Computed values

Mo1 S3 Se1 Ta1 [R3m, no. 160], tellurium atom occupying a selenium lattice site (Te_Se), 1 of 4 replaced
functional: r²SCAN+SOC
remark: doubtful: it includes the strain energy of another functional's geometry
ΔE_sub: 0.8 eV

N2 Pt1 [Pa-3, no. 205], manganese atom occupying a platinum lattice site (Mn_Pt), 1 of 16 replaced
functional: r²SCAN+rVV10
ΔE_sub: -1.4 eV

Ag1 La2 P4 Pd3 [C222, no. 21], copper atom occupying a palladium lattice site (Cu_Pd) (4-fold site), 1 of 9 replaced
functional: PET-OMat-S (machine-learned potential)
ΔE_sub: 0.8 eV

As1 Mg1 P1 Si1 [I2_12_12_1, no. 24], tellurium atom occupying an arsenic lattice site (Te_As), 1 of 10 replaced
functional: SevenNet-0 (machine-learned potential)
ΔE_sub: 0.0 eV

A15 Mo3Ge [Pm-3n, no. 223], zirconium atom occupying a molybdenum lattice site (Zr_Mo), 1 of 24 replaced
functional: DFT (PBEsol)
ΔE_sub: -0.5 eV

MgPd3O6 [Cmmm], Ir substituting for Pd (6-fold site), 1 in 12
functional: HSE06 hybrid DFT
remark: doubtful: it includes the strain energy of another functional's geometry
ΔE_sub: -1.1 eV

Al3 In1 N6 Sc2 [Pmm2, no. 25], zinc atom occupying an aluminum lattice site (Zn_Al) (site 3 of 3), 1 of 12 replaced
functional: HSE06 hybrid DFT
ΔE_sub: 4.5 eV

La4Ti3O12 [R-3], Bi substituting for Ti (site 2 of 2), 1 in 6
functional: vdW-DF-cx
remark: doubtful: it includes the strain energy of another functional's geometry
ΔE_sub: 8.9 eV

Ag1 Cu2 Sb1 Te4 [I-42m, no. 121], bismuth atom occupying a tellurium lattice site (Bi_Te), 1 of 20 replaced
functional: GAM
ΔE_sub: 0.8 eV

Pd1 Si1 Zr1 [Pnma, no. 62], cadmium atom occupying a palladium lattice site (Cd_Pd), 1 of 8 replaced
functional: DFT (PBEsol)
ΔE_sub: 2.2 eV

Sb2 Ti6 V1 [P-62m, no. 189], lead atom occupying an antimony lattice site (Pb_Sb), 1 of 6 replaced
functional: HSE06 hybrid DFT
ΔE_sub: 1.3 eV

Fe1 H2 O5 P1 [C2/c, no. 15], manganese atom occupying an iron lattice site (Mn_Fe), 1 of 4 replaced
functional: DFT-LDA
remark: not the ground state; doubtful: it includes the strain energy of another functional's geometry
ΔE_sub: -1.3 eV

Sb4 Te3 [R-3m, no. 166], palladium atom occupying an antimony lattice site (Pd_Sb) (6-fold site), 1 of 16 replaced
functional: PET-OMat-S (machine-learned potential)
ΔE_sub: -0.3 eV

Ca1 Mg3 [P6_3/mmc, no. 194], strontium atom occupying a calcium lattice site (Sr_Ca), 1 of 12 replaced
functional: SOGGA
ΔE_sub: 0.2 eV

C2 Sb1 Sc3 [P6_3/mmc, no. 194], niobium atom occupying a scandium lattice site (Nb_Sc) (3-fold site), 1 of 18 replaced
functional: DFT (PBEsol)
remark: doubtful: the cells may differ in a second way, such as a distortion that only some of them made, so their differences needn't come from the stated change
ΔE_sub: -1.2 eV

Al1 La5 Se8 [I-4, no. 82], bromine atom occupying a selenium lattice site (Br_Se) (site 1 of 2), 1 of 16 replaced
functional: PET-OMat-S (machine-learned potential)
ΔE_sub: 0.3 eV

Cd3SeTe2 [Cm], Bi substituting for Te (site 3 of 4), 1 in 12
functional: r²SCAN+D3(BJ)-ATM
remark: doubtful
ΔE_sub: 2.2 eV

Mo1 Se8 Ti1 W2 [Cm, no. 8], zirconium atom occupying a tungsten lattice site (Zr_W) (site 2 of 2), 1 of 4 replaced
functional: r²SCAN+D3(BJ)
ΔE_sub: -1.3 eV

Mo3 S4 Se4 Ti1 [P3m1, no. 156], phosphorus atom occupying a sulfur lattice site (P_S) (site 1 of 4), 1 of 16 replaced
functional: HSE06+D3(BJ)
ΔE_sub: 1.8 eV

InS [Pnnm], Rh substituting for In, 1 in 16
functional: MACE-MPA-0 (machine-learned potential)
ΔE_sub: 1.2 eV

Rh3 Ti1 [Pm-3m, no. 221], copper atom occupying a rhodium lattice site (Cu_Rh), 1 of 24 replaced
functional: HSE06 hybrid DFT
ΔE_sub: 0.7 eV

B1 Ca1 Ni4 [P6/mmm, no. 191], carbon atom occupying a boron lattice site (C_B), 1 of 6 replaced
functional: r2SCAN meta-GGA
ΔE_sub: 0.8 eV

As4 Hf3 Sr1 [P6_3/mmc, no. 194], zirconium atom occupying a hafnium lattice site (Zr_Hf) (site 2 of 2), 1 of 18 replaced
functional: SG4
remark: doubtful: it includes the strain energy of another functional's geometry
ΔE_sub: -0.3 eV

TaMo3Se7Te [P1], As substituting for Se (site 1 of 7), 1 in 14
functional: GAM
remark: doubtful: it includes the strain energy of another functional's geometry
ΔE_sub: 1.3 eV

β-TeO3, ruthenium atom occupying a tellurium lattice site (Ru_Te), 1 of 8 replaced
functional: DFT-LDA
remark: doubtful: it includes the strain energy of another functional's geometry
ΔE_sub: 1.5 eV

Fe4CoGa2 [R-3m], Mn substituting for Fe (next to 3 Co, 7 Fe and 4 Ga), 1 in 16
functional: r2SCAN meta-GGA
ΔE_sub: -0.1 eV

Cd5 Pb1 Se6 [R3, no. 146], sulfur atom occupying a selenium lattice site (S_Se) (site 2 of 4), 1 of 24 replaced
functional: r2SCAN meta-GGA
ΔE_sub: 0.0 eV

HfCl2Br2 [P2/c], V substituting for Hf, 1 in 6
functional: rVV10
ΔE_sub: 3.3 eV

rhombohedral Al4C3 [R-3m], Br substituting for C (5-fold site), 1 in 27
functional: r2SCAN meta-GGA
ΔE_sub: 6.0 eV

C4 Mo1 Nb1 Ti6 [R3m, no. 160], lead atom occupying a titanium lattice site (Pb_Ti) (site 1 of 2), 1 of 12 replaced
functional: DFT (PBEsol)
ΔE_sub: 3.5 eV

O1 Si1 Ti3 [Cmcm, no. 63], fluorine atom occupying an oxygen lattice site (F_O), 1 of 6 replaced
functional: HSE06 hybrid DFT
remark: doubtful: it includes the strain energy of another functional's geometry
ΔE_sub: 2.3 eV

Ga1 In2 Se1 Te2 [C2, no. 5], sulfur atom occupying a selenium lattice site (S_Se), 1 of 5 replaced
functional: PET-MAD-S 1.6 (machine-learned potential)
ΔE_sub: 0.0 eV